Simulation summary

Q: What does r²SCAN give for In6N2P2SbAs (P1, No. 1)?
A: The energy of formation is -0.1 eV/atom.

Q: What does r2SCAN+SOC give for intermetallic SrCaAg2 (Fm-3m, No. 225)?
A: The volume is 27 Å³/atom.

Task: estimate the r²SCAN result for intermetallic TaRu3 (P63/mmc, No. 194).
Answer: volume 15 Å³/atom

Q: What does TM give for GaAsS4 (I-4, No. 82)?
A: The mean electron mass is 0.67 m_e.

Task: estimate the LDA result for intermetallic SrCo3Ga2 (P6/mmm, No. 191) (in the unit cell of SrIr3Ga2).
Answer: density of states within about 0.2 eV of the Fermi level 1.517 states/eV per atom, spin polarisation near the Fermi level -63.23 % and largest spin moment on one atom 0.791 μB

Q: What does BLYP give for the indium scandium aluminum antimonide InScAl2Sb4 (I-4, No. 82) (remark: doubtful: it includes the strain energy of another functional's geometry)?
A: The energy of formation is -0.4 eV/atom.

Q: What does r²SCAN give for In3Ga2P2Sb3 (C2, No. 5)?
A: The calculated band gap is 0.5 eV.

Task: estimate the GGA-PBEsol result for Cd5S3Se2 (R3m, No. 160) (remark: without LO-TO splitting).
Answer: top optical phonon 290 cm-1

Task: estimate the LDA result for CaZn2AlSi (I-4m2) (remark: without LO-TO splitting).
Answer: top optical phonon 279 cm-1

Q: What does r²SCAN give for the magnesium zinc oxide MgZn4O5 (I4/mmm, No. 139)?
A: The mean lattice thermal conductivity at 300 K is 11.01 W/(m K), the lattice thermal conductivity across the c axis at 300 K is 11.57 W/(m K) and the mean lattice thermal conductivity at 300 K with a single isotope of each element is 11.14 W/(m K).

Q: What does DD-RSH-CAM give for the scandium gallium nitride Sc5Ga3N8 (P4mm, No. 99)?
A: The calculated band gap is 1.7 eV.

Q: What does GGA-PBEsol give for the strontium lead selenide Sr3PbSe4 (P4/mmm, No. 123) ((001)-plane biaxial strain: +1%)?
A: The lowest optical phonon at the zone centre (negative if imaginary) is 28.37 cm⁻¹.

Q: What does SevenNet-0 (machine-learned potential) give for intermetallic V4CrMo3 (Fmmm, No. 69) (remark: doubtful: it relaxed to a cell whose proportions differ from the given one's by over 8%; without LO-TO splitting)?
A: The top optical phonon is 263 cm-1.

Task: estimate the LAK result for NbNiGe (P-62m).
Answer: calculated band gap 0.0 eV

Task: estimate the HSE result for SrTaIr2Al (I-4m2) (on the lattice of SrHfIr2Al).
Answer: calculated band gap 0.0 eV

Q: What does EAM (force field) give for intermetallic WCu5 (R32, No. 155) (remark: without LO-TO splitting)?
A: The top optical phonon is 255 cm-1.

Q: What does GGA-PBEsol give for TaW2Ru (F-43m) (remark: doubtful: two programs disagree under PBEsol)?
A: The electron-phonon coupling constant λ is 0.750.

Q: What does GGA-PBEsol give for LiYSSe (R3m, No. 160)?
A: The lattice constant a is 3.937 Å, the lattice constant c is 18.68 Å, the density is 4.111 g/cm³ and the mean distance to the nearest neighbour is 2.727 Å.

Task: estimate the PET-OMat-S (machine-learned potential) result for intermetallic YHfGa6 (P4/mmm, No. 123).
Answer: shear modulus (Hill average) 33.07 GPa, Young's modulus (Hill average) 85.64 GPa, elastic constant C11 122.7 GPa, elastic constant C12 48.11 GPa, elastic constant C13 43.31 GPa and elastic constant C33 112.2 GPa

Task: estimate the G0W0+BSE result for the yttrium scandium oxide YScO3 (R3c, No. 161).
Answer: binding energy of the lowest direct exciton 0.760 eV, energy of the lowest bright exciton 5.963 eV and refractive index at 589 nm with excitons 2.094

Q: What does rVV10 give for Hf3TiSe5Te3 (P3m1, No. 156) (8 GPa) (remark: without LO-TO splitting)?
A: The top optical phonon is 295 cm-1.

Task: estimate the HSE result for the lanthanum titanium carbide LaTiC (Pmmn, No. 59) (in the unit cell of LaScC).
Answer: density of states within about 0.2 eV of the Fermi level 0.837 states/eV per atom

Task: estimate the LDA result for GeTe2 (P21/c, No. 14) (6 GPa).
Answer: volume 26 Å³/atom

Q: What does GGA-PBEsol give for NiSi (I41/amd)?
A: The density is 6.535 g/cm³, the mean distance to the nearest neighbour is 2.436 Å, the lattice constant a is 3.445 Å, the lattice constant c is 7.433 Å and the mean distance from the Si site to its 12 nearest neighbours is 2.501 Å.
Measurements on NiSi (orthorhombic, Pnma) find a density of 5.92 g/cm³ (theoretical density).